Cu (111), bare, reaction [C5HF6O2]* + HfCl4 → Cl* + [C5HF6O2]HfCl3* at a full inhibitor layer of hexafluoroacetylacetone (enol) (bound by Hhfac → C5HO2F6* + ½ H2; 2.7 per nm²), 1.48 nm² cell, gas at 10 Pa by transition-state theory on rev-vdW-DF2//r²SCAN+rVV10 (remark: not checked against measurements; a higher saddle may lie on the way; a product has no bond to the surface, and might desorb; from a constrained structure, not a true saddle; the top may be a constrained point on the way into the layer; with estimated vibrations) -> log10 of net reaction events per site per second at 150 °C, disregarding competing reactions -5.0, log10 of net reaction events per site per second at 250 °C, disregarding competing reactions -4.0, log10 of net reaction events per site per second at 350 °C, disregarding competing reactions -3.3
SiOCH, modeled as methylated amorphous SiO2 with 2.8 Si-CH3 and 1.4 OH per nm², reaction [C4H9O3P]H* + Ru(EtCp)(dmpd) → [C4H9O3P]Ru(EtCp)* + Hdmpd (Ru(EtCp)(dmpd) = (2,4-dimethylpentadienyl)(ethylcyclopentadienyl)ruthenium) at a full inhibitor layer of butylphosphonic acid (bound by BuPO3H2 + OH* → PC4H10O3* + H2O; 0.7 per nm²), 1.45 nm² cell, gas at 10 Pa by transition-state theory on r²SCAN+rVV10 (remark: not checked against measurements; from a constrained structure, not a true saddle; one patch of a glass that a learned potential made; the slab may have a lower form; the top may be a constrained point on the way into the layer; with estimated vibrations) -> log10 of net reaction events per site per second at 150 °C, disregarding competing reactions -11.0, log10 of net reaction events per site per second at 250 °C, disregarding competing reactions -9.1, log10 of net reaction events per site per second at 350 °C, disregarding competing reactions -7.8
hydroxylated monoclinic HfO2(-111), with 2.3 terminal OH and 2.3 bridging OH per nm², reaction Ru(tmm)(CO)3 → Ru(tmm)(CO)2* + CO (Ru(tmm)(CO)3 = tricarbonyl(trimethylenemethane)ruthenium) at a full inhibitor layer of (dimethylamino)trimethylsilane (bound by SiMe3(NMe2) + H* → SiC3H9* + C2H7N; 3.1 per nm²), less one molecule per cell,, 1.31 nm² cell, gas at 10 Pa by transition-state theory on rev-vdW-DF2//r²SCAN+rVV10 (remark: not checked against measurements; the reference layer relaxed to a lower form; with estimated vibrations) -> log10 of net reaction events per site per second at 150 °C, disregarding competing reactions -26.8, log10 of net reaction events per site per second at 250 °C, disregarding competing reactions -21.9, log10 of net reaction events per site per second at 350 °C, disregarding competing reactions -18.5
clean TiN(100), reaction Ru(tmm)(CO)3 → Ru(tmm)(CO)2* + CO* (Ru(tmm)(CO)3 = tricarbonyl(trimethylenemethane)ruthenium) at a full inhibitor layer of butylsilane (bound by SiH3(nBu) → SiC4H11* + ½ H2; 5.6 per nm²), less one molecule per cell,, 1.78 nm² cell, gas at 10 Pa by transition-state theory on optB88-vdW//r²SCAN+rVV10 (remark: not checked against measurements; a by-product's leaving isn't counted; an unconfirmed saddle; the product can fall back, so it assumes a further step that takes 1 s; with estimated vibrations) -> log10 of net reaction events per site per second at 150 °C, disregarding competing reactions -27.2, log10 of net reaction events per site per second at 250 °C, disregarding competing reactions -24.6, log10 of net reaction events per site per second at 350 °C, disregarding competing reactions -22.8
Ru (0001), bare, reaction HfCl4 → HfCl3* + Cl* at a full inhibitor layer of imidazole (bound by imidazole → C3H3N2* + ½ H2; 4.4 per nm²), 1.57 nm² cell, gas at 10 Pa by transition-state theory on rev-vdW-DF2//r²SCAN+rVV10 (remark: not checked against measurements; the inhibitors move aside, over an unknown barrier; the product can fall back, so it assumes a further step that takes 1 s; with estimated vibrations) -> log10 of net reaction events per site per second at 150 °C, disregarding competing reactions -4.9, log10 of net reaction events per site per second at 250 °C, disregarding competing reactions -4.4, log10 of net reaction events per site per second at 350 °C, disregarding competing reactions -5.7
bare W(110), reaction Hf(NMe2)4 → C8H23HfN4* + H* (by C-H scission; Hf(NMe2)4 = tetrakis(dimethylamido)hafnium) at a full inhibitor layer of pinacolborane (bound by HBpin → BC6H12O2* + ½ H2; 2.7 per nm²), less one molecule per cell,, 1.48 nm² cell, gas at 10 Pa by transition-state theory on r²SCAN+rVV10 (remark: not checked against measurements; assumes that the H is carried off; other bonds change too; with estimated vibrations) -> log10 of net reaction events per site per second at 150 °C, disregarding competing reactions 0.9, log10 of net reaction events per site per second at 250 °C, disregarding competing reactions -0.6, log10 of net reaction events per site per second at 350 °C, disregarding competing reactions -1.5
a-Al2O3 slab with 7.2 surface OH per nm², reaction O-H* + MoF6 → O-MoF5* + HF at a full inhibitor layer of butylphosphonic acid (bound by BuPO3H2 + OH* → PC4H10O3* + H2O; 5.4 per nm²), 1.11 nm² cell, gas at 10 Pa by transition-state theory on optB88-vdW//r²SCAN+rVV10 (remark: not checked against measurements; from a constrained structure, not a true saddle; one patch of a glass that a learned potential made; the final products' energy is unknown; the reference layer relaxed to a lower form; the slab has a lower form; with estimated vibrations) -> log10 of net reaction events per site per second at 250 °C, disregarding competing reactions -48.3, log10 of net reaction events per site per second at 400 °C, disregarding competing reactions -37.7, log10 of net reaction events per site per second at 550 °C, disregarding competing reactions -31.0
Mo(110) + (2×1)-O(3-fold hollow) at θ = 1/2, reaction [C6H6N]* + MoO2Cl2 → Cl* + [C6H6N]MoO2Cl at a full inhibitor layer of aniline (bound by aniline → C6H6N* + ½ H2; 3.9 per nm²), less one molecule per cell,, 1.82 nm² cell, gas at 10 Pa by transition-state theory on r²SCAN+rVV10 (remark: not checked against measurements; a lower path may exist; from a constrained structure, not a true saddle; the top may be a constrained point on the way into the layer; with estimated vibrations) -> log10 of net reaction events per site per second at 250 °C, disregarding competing reactions -5.4, log10 of net reaction events per site per second at 400 °C, disregarding competing reactions -1.0, log10 of net reaction events per site per second at 550 °C, disregarding competing reactions 0.5